Simulation summary

r2SCAN+U+rVV10 run on trigonal Cs3Fe2Cl9 (cesium iron chloride) [P-3m1] (remark: has imaginary modes) finished: frequency of the most unstable phonon mode = -75 1/cm, maximum phonon wavenumber = 334 1/cm